{"formula": "clean ZrN(100) surface after uptake of 1.2 I atoms/nm²", "case": "reaction HI(g) → I(surface) + 1/2 H2(g), 0.84 nm² cell", "xc": "r²SCAN+rVV10", "remark": "not checked against measurements", "mean reaction energy between zero coverage and this coverage [eV]": -2.77}
{"formula": "clean p(2×2)-reconstructed Si(100) surface with asymmetric (buckled) dimers after uptake of 13.5 N atoms/nm²", "case": "reaction 1/2 N2(g) → N(surface), 1.18 nm² cell", "xc": "RPBE//r²SCAN+rVV10", "remark": "r2SCAN+rVV10 missed its lab check on metals; a rebuilt layer, which a real surface needn't reach", "mean reaction energy between zero coverage and this coverage [eV]": -1.07, "mean ΔE_rxn from 10.2 nm⁻² up to this coverage [eV]": -1.36}
{"formula": "α-quartz SiO2(10-10) with 7.6 vicinal silanols per nm², after replacing 7.6 OH per nm² by Cl", "case": "reaction OH(surface) + 1/2 Cl2(g) → Cl(surface) + 1/2 O2(g) + 1/2 H2(g), 1.31 nm² cell", "xc": "rev-vdW-DF2//r²SCAN+rVV10", "remark": "not checked against measurements", "mean reaction energy between zero coverage and this coverage [eV]": 1.97}
{"formula": "β-Si3N4(10-10) with 4.5 NH2 and 4.5 NH per nm², after adsorbing 1.5 HF per nm²", "case": "reaction HF(g) → HF(surface, split or whole), 1.32 nm² cell", "xc": "RPBE//r²SCAN+rVV10", "remark": "not checked against measurements", "mean reaction energy between zero coverage and this coverage [eV]": -1.29, "mean ΔE_rxn from 0.8 nm⁻² up to this coverage [eV]": -1.26}
{"formula": "hydroxylated α-Al2O3(1-102), with 4.1 terminal OH and 4.1 bridging OH per nm², after adsorbing 4.9 HF per nm²", "case": "reaction HF(g) → HF(surface, split or whole), 1.22 nm² cell", "xc": "HSE06//r²SCAN+rVV10", "remark": "not checked against measurements; the starting surface has a lower form", "mean reaction energy between zero coverage and this coverage [eV]": -1.93, "mean ΔE_rxn from 3.3 nm⁻² up to this coverage [eV]": -1.46}
{"formula": "initially bare C-type (bixbyite) In2O3(111) after HCl adsorption to a surface coverage of 6.8 per square nanometer", "case": "reaction HCl(g) → HCl(surface, split or whole), 1.78 nm² cell", "xc": "RPA@PBEsol//r²SCAN+rVV10", "remark": "not checked against measurements; a rebuilt layer, which a real surface needn't reach", "mean reaction energy between zero coverage and this coverage [eV]": -1.40}
{"formula": "rearranged form of hydroxylated tetragonal SrTiO3(001), SrO-ended, with OH that bridge two Sr and lattice OH, after replacing 3.3 OH per nm² by Cl", "case": "reaction OH(surface) + HCl(g) → Cl(surface) + H2O(g), 1.21 nm² cell", "xc": "rev-vdW-DF2//r²SCAN+rVV10", "remark": "not checked against measurements", "mean reaction energy between zero coverage and this coverage [eV]": -0.88, "mean ΔE_rxn from 1.7 nm⁻² up to this coverage [eV]": -0.77}
{"formula": "initially clean α-MoO3(010) after 1:2 replacement of oxygen by chlorine (5.4 O nm⁻² replaced)", "case": "reaction O(surface) + Cl2(g) → 2 Cl(surface) + 1/2 O2(g), 1.29 nm² cell", "xc": "RPBE//r²SCAN+rVV10", "remark": "not checked against measurements; a rebuilt layer, which a real surface needn't reach; the slab may be too thin", "mean reaction energy between zero coverage and this coverage [eV]": 0.53}